Cs₄MnAs₂S₈ in P-1
functional: r2SCAN+rVV10
theoretical smallest direct gap: 1.83 eV

Li₂CeMnS₄ in Imma
functional: HSE06
theoretical smallest direct gap: 1.27 eV

CsSmMgCl₆ in P312
functional: r2SCAN+rVV10
remark: 4f levels left out
theoretical smallest direct gap: 5.68 eV

C₅H₈N₄O₄ in Cc
functional: HSE06
theoretical smallest direct gap: 4.92 eV
theoretical E_g^SOC: 4.92 eV